formula & theory & remark & static dielectric constant ε0 \\
\hline
amorphous Sn–In–Zn–Ga–O (11.9 at.% Sn, 11.1 at.% In, 9.5 at.% Zn, 7.1 at.% Ga and 60.5 at.% O) & DFT (r2SCAN) & a learned potential made the glass & 13.7 \\